Computed values

r2SCAN meta-GGA run on tetragonal AlGeY [#139], Ga-for-Al substitution, on 1 of 10 sublattice sites finished: mean density of states in a window of roughly ±0.4 eV centred on EF = 0.398 states/eV per atom
r2SCAN meta-GGA run on monoclinic Au8In [#12] (remark: doubtful) finished: mean density of states in a window of roughly ±0.2 eV centred on EF = 0.286 states/eV per atom
r2SCAN meta-GGA run on rhombohedral Mg3O8V2 [#166] finished: bulk modulus B = 126 GPa
r2SCAN meta-GGA run on Ni2CuSb [Fm-3m], (110) surface, 4.2 Å film finished: calculated band gap = 0.00 eV